## GaAl2PAs2 [P3m1], ε_[0001] = +1.5%, uniaxial
HSE06@PBE results
calculated smallest direct gap: 1.952 eV

## KBiTi2O6 [Fm-3m], external pressure of 2 GPa
PBE+SOC results
calculated smallest direct gap: 1.134 eV
experiment: K0.5Bi0.5TiO3 (alloy, P4mm) at ambient pressure: optical gap = 3.01 eV (ceramic, direct-gap Tauc plot, UV-visible Tauc plot)

## Sr2HfGeO6 [Fm-3m], external pressure of 5 GPa
GW (G0W0 from PBEsol) results
calculated smallest direct gap: 6.715 eV

## rhombohedral barium metatitanate, uniaxial [0001] strain of +2%, laterally clamped
GW (G0W0 from LDA) results
calculated smallest direct gap: 5.033 eV
experiment: unstrained BaTiO3 (P4mm): smallest direct gap = 3.05 eV (298 K, optical absorption)

## ordered Cd0.5Zn0.5WO4 [P2], ε_[100] = +1.2%, uniaxial
PBE0@PBE results
calculated smallest direct gap: 5.490 eV

## ordered In0.5GaAl0.5Se3 [Cm]
GGA-PBEsol results
calculated smallest direct gap: 0.659 eV

## PbCdS2 [Pmn21]
GGA-PBE results
calculated smallest direct gap: 1.630 eV

## LaSc2S4Br [P4/mmm], sheared by +1.5% between the [001] and [100] axes
HSE06 hybrid DFT results
calculated smallest direct gap: 1.522 eV